Simulation summary

* PtSi [Pnma], free-standing (010) slab, 0.54 nm thick,, 3 atomic layers: DFT-r2SCAN (remark: not checked against measurements) energy per atom relative to the bulk crystal at 0 K 0.542 eV atom⁻¹, (E − E_bulk)/A at 0 K (A the nominal surface area) 1.56 J/m2
* NbP [I41md], free-standing (100) slab, 1.17 nm thick,, 7 atomic layers: DFT-r2SCAN (remark: not checked against measurements; magnetic here, unlike the bulk, perhaps spuriously) energy per atom relative to the bulk crystal at 0 K 0.474 eV atom⁻¹, (E − E_bulk)/A at 0 K (A the nominal surface area) 2.77 J/m2
* PtAl [P213], freestanding [110]-oriented nanowire, 0.95 nm in diameter,, 34 atoms per repeat, as Al17Pt17: PBEsol on rescaled r2SCAN geometries (remark: not checked against measurements; partly reconstructed from the ideal cut) energy per atom relative to the bulk crystal at 0 K 0.836 eV atom⁻¹, (E − E_bulk)/A at 0 K (A the nominal surface area) 2.21 J/m2
* Os [P63/mmc], free-standing 2.38 nm thick (0001) film, 11 atomic layers: DFT-r2SCAN (remark: not checked against measurements) energy per atom relative to the bulk crystal at 0 K 0.235 eV atom⁻¹, (E − E_bulk)/A at 0 K (A the nominal surface area) 3.19 J/m2
* Mo2N [I41/amd], freestanding [001]-oriented nanowire, 0.59 nm in diameter,, 18 atoms per repeat, as Mo12N6: DFT-r2SCAN (remark: not checked against measurements) energy per atom relative to the bulk crystal at 0 K 1.279 eV atom⁻¹, (E − E_bulk)/A at 0 K (A the nominal surface area) 2.52 J/m2
* Co [Fm-3m], freestanding [110]-oriented nanowire, 0.61 nm in diameter,, 7 atoms per repeat: RPBE on rescaled PBEsol geometries (remark: not checked against measurements) energy per atom relative to the bulk crystal at 0 K 1.019 eV atom⁻¹, (E − E_bulk)/A at 0 K (A the nominal surface area) 2.30 J/m2
* CoAl [Pm-3m], free-standing (110) slab, 3.99 nm thick,, 20 atomic layers: RPBE on rescaled PBEsol geometries (remark: not checked against measurements) energy per atom relative to the bulk crystal at 0 K 0.071 eV atom⁻¹, (E − E_bulk)/A at 0 K (A the nominal surface area) 1.96 J/m2
* MoP [P-6m2], free-standing (10-10) slab, 0.84 nm thick,, 6 atomic layers, unlike faces with the top one P-terminated: DFT-r2SCAN (remark: not checked against measurements) energy per atom relative to the bulk crystal at 0 K 0.495 eV atom⁻¹, (E − E_bulk)/A at 0 K (A the nominal surface area) 2.31 J/m2
* Cu [Fm-3m], free-standing (110) slab, 3.03 nm thick,, 24 atomic layers: RPBE on rescaled r2SCAN geometries (remark: not checked against measurements) energy per atom relative to the bulk crystal at 0 K 0.064 eV atom⁻¹, (E − E_bulk)/A at 0 K (A the nominal surface area) 1.28 J/m2
* NiAl [Pm-3m], free-standing (110) slab, 0.4 nm thick,, 2 atomic layers: PBEsol on rescaled r2SCAN geometries (remark: not checked against measurements) energy per atom relative to the bulk crystal at 0 K 0.678 eV atom⁻¹, (E − E_bulk)/A at 0 K (A the nominal surface area) 1.87 J/m2
* TiAl [P4/mmm], freestanding [001]-oriented nanowire, 0.63 nm in diameter,, indices of the four-atom cell, 8 atoms per repeat, as Al4Ti4: RPBE on rescaled r2SCAN geometries (remark: not checked against measurements) energy per atom relative to the bulk crystal at 0 K 1.157 eV atom⁻¹, (E − E_bulk)/A at 0 K (A the nominal surface area) 1.79 J/m2
* Al [Fm-3m], freestanding [110]-oriented nanowire, 0.76 nm in diameter,, 8 atoms per repeat: DFT-r2SCAN (remark: not checked against measurements) energy per atom relative to the bulk crystal at 0 K 0.588 eV atom⁻¹, (E − E_bulk)/A at 0 K (A the nominal surface area) 1.12 J/m2
* RhAl [Pm-3m], free-standing (110) slab, 1.05 nm thick,, 5 atomic layers: PBEsol on rescaled r2SCAN geometries (remark: not checked against measurements) energy per atom relative to the bulk crystal at 0 K 0.322 eV atom⁻¹, (E − E_bulk)/A at 0 K (A the nominal surface area) 2.07 J/m2
* NiSi2 [Fm-3m], free-standing 0.45 nm thick (100) film, 3 atomic layers, both faces Si-terminated: PBEsol on rescaled r2SCAN geometries (remark: not checked against measurements) energy per atom relative to the bulk crystal at 0 K (excess atoms referenced to diamond-structure Si) 0.607 eV atom⁻¹, nominal-area surface energy γ (0 K, excess atoms at the chemical potential of bulk Si in the diamond structure) 1.67 J/m2
* Ta [Im-3m], free-standing (111) slab, 1.15 nm thick,, 12 atomic layers: RPBE on rescaled r2SCAN geometries (remark: not checked against measurements) energy per atom relative to the bulk crystal at 0 K 0.516 eV atom⁻¹, (E − E_bulk)/A at 0 K (A the nominal surface area) 2.57 J/m2
* Mo [Im-3m], free-standing (110) slab, 0.45 nm thick,, 2 atomic layers: DFT-r2SCAN (remark: not checked against measurements) energy per atom relative to the bulk crystal at 0 K 1.277 eV atom⁻¹, (E − E_bulk)/A at 0 K (A the nominal surface area) 2.91 J/m2
* MoSi2 [I4/mmm], free-standing (101) slab, 2.96 nm thick,, 30 atomic layers, both faces Si-terminated and cut 0.99 Å above the next Mo layer: RPBE on rescaled r2SCAN geometries (remark: not checked against measurements) energy per atom relative to the bulk crystal at 0 K 0.116 eV atom⁻¹, (E − E_bulk)/A at 0 K (A the nominal surface area) 2.03 J/m2
* Ir [Fm-3m], freestanding [100]-oriented nanowire, 0.65 nm in diameter,, 9 atoms per repeat: DFT-r2SCAN (remark: not checked against measurements; magnetic here, unlike the bulk, perhaps spuriously) energy per atom relative to the bulk crystal at 0 K 1.939 eV atom⁻¹, (E − E_bulk)/A at 0 K (A the nominal surface area) 3.54 J/m2
* Pt [Fm-3m], free-standing (111) slab, 4.98 nm thick,, 22 atomic layers: RPBE on rescaled PBEsol geometries (remark: not checked against measurements) energy per atom relative to the bulk crystal at 0 K 0.049 eV atom⁻¹, (E − E_bulk)/A at 0 K (A the nominal surface area) 1.26 J/m2
* W [Im-3m], free-standing (100) slab, 1.75 nm thick,, 11 atomic layers: PBEsol on rescaled r2SCAN geometries (remark: not checked against measurements) energy per atom relative to the bulk crystal at 0 K 0.492 eV atom⁻¹, (E − E_bulk)/A at 0 K (A the nominal surface area) 4.35 J/m2
* CuAl2 [I4/mcm], freestanding [110]-oriented nanowire, 0.8 nm in diameter,, 30 atoms per repeat, as Al20Cu10: PBEsol on rescaled r2SCAN geometries (remark: not checked against measurements) energy per atom relative to the bulk crystal at 0 K 0.674 eV atom⁻¹, (E − E_bulk)/A at 0 K (A the nominal surface area) 1.51 J/m2
* RhSi [P213], freestanding [111]-oriented nanowire, 1.04 nm in diameter,, 54 atoms per repeat, as Rh27Si27: DFT-r2SCAN (remark: not checked against measurements; partly reconstructed from the ideal cut) energy per atom relative to the bulk crystal at 0 K 0.625 eV atom⁻¹, (E − E_bulk)/A at 0 K (A the nominal surface area) 2.03 J/m2
* NbAs [I41md], freestanding [110]-oriented nanowire, 1.29 nm in diameter,, 36 atoms per repeat, as Nb18As18: DFT-r2SCAN (remark: not checked against measurements; partly reconstructed from the ideal cut) energy per atom relative to the bulk crystal at 0 K 0.498 eV atom⁻¹, (E − E_bulk)/A at 0 K (A the nominal surface area) 1.45 J/m2
* TaAs [I41md], free-standing 1.21 nm thick (100) film, 7 atomic layers: DFT-r2SCAN (remark: not checked against measurements; magnetic here, unlike the bulk, perhaps spuriously) energy per atom relative to the bulk crystal at 0 K 0.434 eV atom⁻¹, (E − E_bulk)/A at 0 K (A the nominal surface area) 2.41 J/m2